{"compound": "α-cristobalite SiO2(101) slab bearing 4.9 single silanols (≡Si-OH) per square nanometer of surface", "system": "band of the torsion of OH bonded to Mo (mixed with the motion of the slab's own bonds; one mode per cell) at the reacting site after the step O-MoCl4* + H2O → O-MoCl3(OH)* + HCl (earlier: MoCl5 binds at O-H and loses Cl as HCl), 1.6 nm² supercell", "method": "rev-vdW-DF2", "remark": "not checked against measurements; the product may have lower forms; less sure, as it couples to atoms that were held", "infrared intensity (per cell, field normal to the surface) [km/mol]": 65}